{"compound": "silver aluminium oxide (AgAlO₂)", "space_group": "R3m", "method": "r2SCAN", "remark": "has imaginary modes", "electronic permittivity": 5.10, "refractive index": 2.26, "birefringence": 0.136, "reflectance below the gap": 0.149, "electronic polarisability [Å³ per formula unit]": 5.91, "highest polar longitudinal frequency [cm-1]": 788}
{"compound": "AgBiSe₂O₈", "space_group": "I-4", "method": "HSE06", "electronic permittivity": 4.21, "refractive index": 2.05, "birefringence": 0.039, "reflectance below the gap": 0.119, "electronic polarisability [Å³ per formula unit]": 19.0}
{"compound": "Ba₂Ge₅Si₃O₁₈", "space_group": "P-6", "method": "r2SCAN", "electronic permittivity": 2.94, "ionic permittivity": 5.77, "refractive index": 1.72, "birefringence": 0.017, "reflectance below the gap": 0.069, "electronic polarisability [Å³ per formula unit]": 35.5}
{"compound": "Zn₂VO₇P", "space_group": "Cm", "method": "HSE06", "electronic permittivity": 3.69, "refractive index": 1.92, "birefringence": 0.033, "reflectance below the gap": 0.099, "electronic polarisability [Å³ per formula unit]": 14.1}
{"compound": "cubic scandium sesquioxide", "measured": "electronic permittivity = 3.96 (square of refractive index), refractive index = 1.9943 (cubic, at 589 nm)", "method": "HSE06", "electronic permittivity": 3.91, "refractive index": 1.98, "birefringence": 0.000, "reflectance below the gap": 0.108, "electronic polarisability [Å³ per formula unit]": 6.99}
{"compound": "Pb4SeBr6", "space_group": "Imm2", "method": "r2SCAN and r2SCAN+rVV10", "remark": "has imaginary modes", "electronic permittivity": 6.16, "refractive index": 2.48, "birefringence": 0.112, "reflectance below the gap": 0.181, "electronic polarisability [Å³ per formula unit]": 50.8, "highest polar longitudinal frequency [cm-1]": 203}
{"compound": "Al5Sb3Se3", "space_group": "Pmm2", "method": "HSE06", "electronic permittivity": 7.28, "refractive index": 2.70, "birefringence": 0.085, "reflectance below the gap": 0.211, "electronic polarisability [Å³ per formula unit]": 49.7}
{"compound": "C₄H₁₄Cl₂NO₈Sm", "space_group": "P2₁", "method": "HSE06", "electronic permittivity": 2.47, "refractive index": 1.57, "birefringence": 0.053, "reflectance below the gap": 0.049, "electronic polarisability [Å³ per formula unit]": 23.8}